Computed values

| Formula | Space group | System | Theory | Remark | Result |
|---|---|---|---|---|---|
| inverse spinel MgGa2O4 | Imma | interstitial Li | r2SCAN meta-GGA | - | volume that one added Li atom takes up 10.2 Å³; change of the cell's net moment with one Li atom added 0.00 μB |
| BaPd2S4 | P21/m | - | HSE06 hybrid DFT | - | calculated least direct gap 1.95 eV; calculated band gap with spin-orbit coupling 1.77 eV |
| Y2P4O13 | C222_1 | - | r²SCAN+rVV10 | - | net magnetic moment 0.0 μB/atom |
| BiSbTe3 | P2/m | interstitial H atom (H_i) | the study of a defect (r²SCAN+rVV10, against HSE06's band edges) | - | defect's formation energy in mid-gap, under the growth that favours it 1.60 eV |
| HgIn2Se4 | I-4 | - | r²SCAN+rVV10 | - | bulk modulus 34 GPa |
| ruthenium(VI) oxide | P6_322 | interstitial F atom (F_i) | r2SCAN meta-GGA | with one O atom pushed out of its site, with the framework broken | binding energy of one added F atom -0.05 eV |
| Cd8Al8Sb8Te7Se(2-15) surface | P1 | - | r2SCAN meta-GGA | - | surface energy 0.4 J/m2 |
| strontium orthogermanate | Pna2_1 | interstitial Mn atom (Mn_i) | r²SCAN, against HSE06's band edges | - | defect's donor level, below the conduction-band bottom 1.22 eV; defect's acceptor level, above the valence-band top 4.66 eV; defect's deepest level, from the nearer band edge 1.87 eV |
| Fe5Ni6Ge | P4/mmm | - | r2SCAN meta-GGA | - | largest atomic moment 3.00 μB; magnetisation 1.54 T; size of the spin polarisation at Fermi level 59 %; lead of parallel spins over the best other order 29 meV per magnetic atom |
| Na4(AsO4)(OH) | Pnma | - | r²SCAN+rVV10 | - | bulk modulus 54 GPa |
| Na2SnSe3 | P21/c | - | r²SCAN+rVV10 | - | bulk modulus 18 GPa |
| Hf2Mo2C3 | C2/m | - | r2SCAN meta-GGA | - | shear modulus 131 GPa; Young's modulus 328 GPa |
| V2Ru3Be(10-11) surface | P-3m1 | - | r2SCAN meta-GGA | - | surface energy 3.3 J/m2 |
| LiCu3S3 | R3m | neutral Cu monovacancy (V_Cu), in the copper-rich limit | r2SCAN meta-GGA | - | formation energy 1.0 eV |
| silver metaniobate(110) surface | C2/m | - | HSE06, as a correction to r²SCAN+rVV10 | - | ionisation energy by HSE06 7.71 eV; electron affinity by HSE06 at the most stable face 4.65 eV |
| NiGaSn(100) surface | F-43m | spin-paired calculation | r²SCAN+rVV10 | - | work function 4.4 eV |